DFT results

[rev-vdW-DF2] ordered CdS0.5Se0.5 (R3m), (11-20)-oriented surface, 6.3 Å thick film: electron affinity χ = 4.3 eV
[DFT-PBEsol] NiCuSe2S2 (P2/m), (110)-oriented surface, 5.8 Å thick film: DOS near EF (about ±0.2 eV) = 0.597 states/eV per atom